Crystal; Space group; experimental value; Functional; Result
rutile TiO2; P42/mnm; band gap 3.02 eV (rutile, direct); r2SCANh; "computed max. energy gap near E_F 3.028 eV; computed HOMO-LUMO gap 3.028 eV"
ordered In0.5Ga0.5P0.5Sb0.5; Cm; -; PET-MAD-S 1.6 (machine-learned potential); ΔH_f -0.23 eV/atom